Calculated properties

Within r2SCAN, La₂In₅Sn [Pbam, No. 55] is found to have a real part of the relative permittivity at 633 nm of -18 and an absorptive part ε2 of the complex permittivity for 633 nm light of 22.